Computed values

Task: estimate the PBEsol result for hexagonal Na<sub>3</sub>Sr<sub>3</sub>AsSb<sub>2</sub> (#189) (at a pressure of 3 GPa) (remark: doubtful).
Answer: static ε<sub>r</sub> 15

Task: estimate the PBEsol result for alpha-Bi<sub>2</sub>O<sub>3</sub> (#14) (at a pressure of 5 GPa).
Answer: static ε<sub>r</sub> 33
Measurements on Bi2O3 (P21/c) at ambient pressure find a static permittivity of 18.2 (298 K, at 2 MHz).

Q: What does PBEsol give for tetragonal TaNbCo<sub>2</sub>Si<sub>2</sub> (#115) ((001) biaxial strain, ε = +0.75%) (remark: doubtful)?
A: The static ε<sub>r</sub> is 31.

Task: estimate the r2SCAN result for Ba4Li3AgAs4 (Imm2) (remark: doubtful).
Answer: static ε<sub>r</sub> 22

Q: What does r2SCAN give for tetragonal LiAgGa<sub>2</sub>Se<sub>4</sub> (#82)?
A: The static ε<sub>r</sub> is 9.

Q: What does PBEsol give for trigonal Be<sub>3</sub>HgS<sub>3</sub>Se (#156) (remark: doubtful)?
A: The static ε<sub>r</sub> is 10.

Q: What does PBEsol give for cubic SrHfF<sub>6</sub> (#225) (input structure in space group R-3)?
A: The static ε<sub>r</sub> is 5.

Task: estimate the PBEsol result for rhombohedral MgZn<sub>2</sub>In<sub>2</sub>O<sub>6</sub> (#160) ((11-20) biaxial strain, ε = -2%) (remark: doubtful).
Answer: static ε<sub>r</sub> 13

Q: What does PBEsol give for spinel Hf<sub>3</sub>N<sub>4</sub> (remark: doubtful)?
A: The static ε<sub>r</sub> is 64.
In experiments on Hf3N4 (amorphous), the static permittivity is 30 (film, grown by atomic layer deposition).

Task: estimate the PBEsol result for rhombohedral KLaIn<sub>2</sub>Br<sub>6</sub> (#146) (fixed KYIn<sub>2</sub>Br<sub>6</sub> cell).
Answer: static ε<sub>r</sub> 10

Task: estimate the PBEsol result for rhombohedral Ag<sub>2</sub>CaPbBr<sub>6</sub> (#146).
Answer: static ε<sub>r</sub> 12

Q: What does PBEsol give for orthorhombic Ca<sub>2</sub>Mg<sub>2</sub>AsSe<sub>2</sub>Cl (#44)?
A: The static ε<sub>r</sub> is 28.

Task: estimate the r2SCAN result for monoclinic KGaSe<sub>2</sub> (#15) ((001) biaxial strain, ε = +2.4%).
Answer: static ε<sub>r</sub> 8

Q: What does PBEsol give for rhombohedral CdInGaSiO<sub>6</sub> (#146)?
A: The static ε<sub>r</sub> is 14.

Q: What does PBEsol give for tetragonal GaAl<sub>2</sub>BN<sub>4</sub> (#82)?
A: The static ε<sub>r</sub> is 10.

Q: What does r2SCAN+D3(BJ)-ATM give for Rb3K3Te2F2 (Fmmm)?
A: The static ε<sub>r</sub> is 9.

Task: estimate the PBEsol result for rhombohedral YInSe<sub>2</sub> (#166) (remark: doubtful).
Answer: static ε<sub>r</sub> 28

Q: What does r2SCAN give for monoclinic Zn<sub>2</sub>Si<sub>2</sub>SbAs<sub>3</sub> (#5) (remark: doubtful)?
A: The static ε<sub>r</sub> is 14.

Task: estimate the PBEsol result for YScO4 (Cm) (-1% biaxial strain in the (010) plane).
Answer: static ε<sub>r</sub> 13

Task: estimate the PBEsol result for triclinic AlPS<sub>3</sub>Se (#1) ((001) biaxial strain, ε = -0.8%).
Answer: static ε<sub>r</sub> 8

Q: What does PBEsol give for monoclinic ScAlO<sub>3</sub> (#11)?
A: The static ε<sub>r</sub> is 10.

Task: estimate the r2SCAN result for BeCu2BrCl3 (Cm).
Answer: static ε<sub>r</sub> 6

Task: estimate the r2SCAN result for rhombohedral MgAgCl<sub>3</sub> (#148).
Answer: static ε<sub>r</sub> 8

Q: What does PBEsol give for orthorhombic CdZn<sub>3</sub>S<sub>4</sub> (#38) ((001) biaxial strain, ε = +0.8%)?
A: The static ε<sub>r</sub> is 9.